DFT results

Within r2SCAN on HSE06 geometries, an O–vacancy defect pair (O_N–Vac_B) in h-boron nitride (at the measured lattice, charge 0, spin 1, about C2v symmetry, nucleus: B with 3 N at 1.44 to 1.45 Å, 3.7 Å from the atom with the most spin, mean of 2 alike, the lower in isotropic coupling's size of 2 such) is found to have a ¹¹B quadrupolar coupling constant C_Q of 3.72 MHz and a site spin magnetisation (Voronoi-cell integration) of 0.008 electrons.